First-principles data

8-formula-unit KTaO3 perovskite supercell with 6 Nb substituted for Ta, a single stress-free quasirandom cell with Cm symmetry, pseudocubic lattice constants a ≤ b ≤ c
functional: PBEsol
remark: not checked against measurements; one mode may be slightly unstable; includes local shifts around the defects
mean polar displacement of Ta along a: 0.064 Å
mean polar displacement of Ta along b: 0.064 Å
mean polar displacement of Ta along c: 0.051 Å